Computed values

Crystal & Space group & System & Functional & Remark & Result \\
\hline
TiN(111), with a full layer of O in the places of the next N, and H on one O in three & - & N atom (in a molecule with no bond to the surface; bonded to H and 3 C; donating an H bond to O) of intact adsorbed NMe3, coverage 1.08 per nm² & r²SCAN on r²SCAN+rVV10 geometries & an idealized termination; the hole is probably overscreened in this small cell; a charge-transfer final state, so the main line may lie higher & final-state Bader charge of N, including the core-hole charge -1.15 e; Bader electron gain ΔN of the adsorbate in response to core ionization (overestimates the transferred charge) 0.49 \\
CH3N adsorbed on Al-terminated Al3Ti(110) & - & - & RPBE//rev-vdW-DF2 & the same calculation in rev-vdW-DF2 missed its lab check & ΔE$_{form}$ with CH$_4$, NH$_3$ and H$_2$ gases as the energy reference 0.67 eV \\
Rb$_3$Cu$_8$S$_6$ & C2/m & r2SCAN structure, axes b < c < a & HSE06 & - & Fermi velocity averaged over the Fermi surface 2.86 ×10⁵ m/s \\
F_O defect in amorphous InGaZnO$_4$ & - & at an O site originally bonded to Ga at 1.82 Å, In at 2.10 Å, In at 2.11 Å, Fermi level at the conduction band minimum, against ½F2 and ½O2 & HSE06 (relaxed in HSE06) & a learned potential made the glass; not checked against measurements; one site in one model; includes a lasting rearrangement of the glass & E$_f$ (q = -1) 0.52 eV \\
gas-phase DEA reaction PtBr$_4$ + e⁻ → PtBr$_3$⁻ + Br & - & - & r²SCAN-D4//ωB97X-D3(BJ) & not checked against measurements; a ground state's spin is unsure & 0 K thermochemical threshold energy -1.78 eV \\
the reaction CH3O* → CH3* + O* on Co/Si-terminated CoSi(100) & - & - & r²SCAN+rVV10//rev-vdW-DF2 & not checked against measurements; the energy of spin polarization is rev-vdW-DF2's; the slab's lower magnetic state isn't used & reaction energy relative to isolated adsorbed species, without coadsorbate interactions -0.50 eV \\
amorphous InZnO_x (In/Zn = 1/3) & - & O atom (bonded to 3 Zn at 1.88 to 1.96 Å), defect-free, quenched sample 1 & r2SCAN & such values missed their lab check; a learned potential made the glass; the sign means little, as η is near 1 & nuclear quadrupole coupling constant C_Q of ¹⁷O -3.78 MHz; asymmetry parameter of the nuclear quadrupole interaction 0.97 \\
hydroxylated wurtzite ZnO(0001) with a bridging OH density of 5.6 × 10¹⁴ cm⁻² & - & Cl atom (in AlCl2; bonded to Al) of the adsorbed product of the step O-H* + AlCl3 → O-AlCl2* + HCl, coverage 0.92 per nm² & PBEsol ΔSCF on r²SCAN+rVV10 geometries & not checked against measurements; the slab has an unscreened polarization field; the product may have lower forms & Cl 2p3/2 core-level shift with respect to Al-bound Cl in gaseous AlCl$_3$ -3.99 eV \\
polar Pca2₁ phase of Hf$_{0.5}$Zr$_{0.5}$O$_2$ with 6.25 cat.% V and N on 3.12% of anion sites & - & stress-free, one quasi-random Hf15Zr15V2O62N2 cell, uniform polarization reversal with the polar and spacer layers swapping roles & r²SCAN+rVV10 & this method missed its lab check; another path to the same state is lower; real films switch at far lower fields & intrinsic coercive field for forward switching, from the steepest slope of the energy path 11.8 MV/cm; homogeneous-switching coercive field from the path's steepest slope, backward 10.4 MV/cm \\
elementary step SiBr$_3$Cl* + * → SiBr$_3$* + Cl* on tetragonal WSi$_2$(112) with Si termination & - & - & rev-vdW-DF2 & - & chlorine-silicon distance in the activated complex (bond being broken) 2.57 angstrom; magnitude of the TS imaginary frequency with the slab atoms held fixed 116 cm⁻¹; transition-state net Bader charge of the adsorbate -0.61 e; zero-point energy correction to the forward activation energy -0.04 eV \\
gaseous IrF2 & - & name: iridium difluoride & ωB97M-V//ωB97X-D3(BJ) & - & energy of the optimised cation relative to the vertically ionised molecule -0.07 eV; anion relaxation energy (E$_{relaxed}$ − E$_{neutral}$ geometry) -0.04 eV \\
gas-phase dissociation Zr(OMe)4 → Zr(OMe)3 + OCH3 & - & - & ωB97M-V//ωB97X-D3(BJ) & not checked against measurements & ΔE$_{diss}$(0 K) 4.81 eV \\
amorphous Ta$_2$O$_5$ surface with an OH density of 4.7 nm⁻² & - & reaction O-H* + MoO2Cl2 → O-MoO2Cl* + HCl at a full inhibitor layer of acetic acid (bound by AcOH + OH* → C2H3O2* + H2O; 3.9 per nm²), less one molecule per cell,, 1.27 nm² cell, gas at 10 Pa & transition-state theory on r²SCAN+rVV10 & not checked against measurements; from a constrained structure, not a true saddle; one patch of a glass that a learned potential made; the slab has a lower form; with estimated vibrations & k$_B$ T² d ln k/dT for the reaction from the adsorbed state at 400 °C 1.29 eV; log10(A / s⁻¹) for the reaction from the adsorbed state at 400 °C 13.2; log10 of the forward rate constant from the adsorbed state (s⁻¹) at 400 °C 3.5; log10 of the probability of reaction per gas-surface collision at 400 °C -1.8 \\
2H-MoSe$_2$ (P63/mmc) with 6.25% of the Se atoms replaced by Cl (2.0×10²¹ cm⁻³) & - & bulk layered crystal, periodic array of neutral dopants, at the undoped r2SCAN+rVV10 lattice, no spin-orbit coupling & r²SCAN on r²SCAN+rVV10 geometries & not checked against measurements & energy shift upon doping of the lowest majority-spin level of the split conduction band minimum -0.492 eV; spectral weight of the lowest sublevel of the split conduction band edge (majority spin) 16 %; doping-induced shift of the second-lowest sublevel of the split conduction band edge (majority spin) -0.138 eV; spectral weight of the second-lowest level into which the conduction band edge splits (majority spin) 58 %; shift on doping of the third-lowest level into which the conduction band edge splits (majority spin) 0.112 eV; spectral weight of the third-lowest level into which the conduction band edge splits (majority spin) 12 % \\
the reaction CH3C(O)2CHC(CH3)O* + O* → CH3C(O)2CHC(CH2)O* + OH* on Rh(211) & - & - & rev-vdW-DF2 & this method missed its lab check & E$_a$ relative to separately adsorbed reactants 0.98 eV \\
Si$_3$N$_4$ in non-crystalline form & - & reaction Si-N + H2S → Si-SH + H-N of one molecule with one Si-N bond, at one 1.78 Å bond picked for a low transition state, with the attacked Si bonded to 4 N, and the leaving N to 3 Si at angles of 108° and 112° to the bond & r²SCAN+rVV10 & a learned potential made the glass; other bonds change too; the molecule splits at another bond first; the attacked bond doesn't fully break & ΔE$_{ZPE}$ for the reaction (starting from the free gas and the empty glass) 0.21 eV \\
gaseous AlC9H16NO, the monomer of Al2(C7H10NO)2(Me)4 (C7H10NO has SMILES [O-]N=C1CC2CCC1C2) & - & from the crystal with space group C2/c, 2 formula units per primitive cell & rev-vdW-DF2 & - & dipole moment magnitude 3.80 D \\
Me-amd* + SiH$_2$* formation from SiH$_2$N(C(CH$_3$)(NCH$_3$))(CH$_3$)* on a (111)-oriented Ir surface & - & Me-amd: N,N'-dimethylacetamidinate & rev-vdW-DF2 & not checked against measurements & reaction energy relative to isolated adsorbed species, without coadsorbate interactions -0.18 eV \\
reaction Rh(acac)3* → Rh(CH3C(O)CHC(CH2)O)(acac)2* + H* on Si-terminated MnP-type RhSi(011) (axes b < a < c) & - & acac: acetylacetonate & r²SCAN+rVV10//rev-vdW-DF2 & the same calculation in rev-vdW-DF2 missed its lab check; the barrier may be too low, as DFT didn't follow the whole path & activation energy (E$_a$) relative to the adsorbed reactant state 0.82 eV; E$_a$,app (from the gas-phase reactant) -1.28 eV \\
non-crystalline In–Ga–Zn oxide with [In]:[Ga]:[Zn] = 5:1:6 & - & O atom (bonded to 1 In and 3 Zn; 3.81 Å from the defect) at interstitial H (charge -1; as a hydroxyl; nearest metals Zn at 2.3 Å, Zn at 2.3 Å, Zn at 2.5 Å, In at 2.6 Å and Ga at 2.7 Å) & r2SCAN & not checked against measurements; a learned potential made the glass; it may ionize in a larger cell; metals trap two of the electrons, and in HSE06 such forms are almost never as stable as charge +1; includes a lasting rearrangement of the glass; without the cell's charged background, about 0.2 eV higher per unit of positive charge; with the core hole its sign may differ & initial-state contribution to the O 1s binding energy shift from the average over O atoms in the defect-free film -0.29 eV; ΔE$_B$(O 1s, initial state) with respect to the same site in the defect-free cell -0.12 eV \\
Y/Ta co-substituted ZrO$_2$ (monoclinic, P21/c) with cation fractions of 6.25% and 6.25%, respectively & - & clamped to the polar phase's (001) plane at 0% biaxial strain, in its own lowest orientation, one quasi-random Zr28Y2Ta2O64 cell & LDA & not checked against measurements & total energy relative to the ferroelectric orthorhombic (Pca2_1) film -29.9 meV per formula unit \\
a free-standing (-111) film of 6 cation layers cut from monoclinic (P21/c) Hf0.5Zr0.5O2 & - & Hf and Zr in alternate planes, bare, doped with 1 La for Hf and 1 interstitial H per 44 Å² cell, dopants in the second cation layer & one-shot HSE06 on r²SCAN+rVV10 orbitals and geometries & the same calculation in r2SCAN+rVV10 missed its lab check & E$_{seg}$ vs. slab center (negative favors segregation) -0.041 eV per La \\
conversion of adsorbed Al(C$_2$H$_5$)$_3$ and adsorbed ScCl$_3$ into adsorbed Al(C$_2$H$_5$)$_3$Cl and adsorbed ScCl$_2$ on Al/Sc-terminated Al$_3$Sc(111) & - & - & optB88-vdW//rev-vdW-DF2 & this method puts whole depositions too far uphill & reaction energy relative to isolated adsorbed species, without coadsorbate interactions 1.09 eV \\
Σ3 (111)[1-10] symmetric tilt grain boundary in CsCl-type IrAl & - & - & RPBE & not checked against measurements & work of separation (W$_{sep}$) 2.93 J m⁻² \\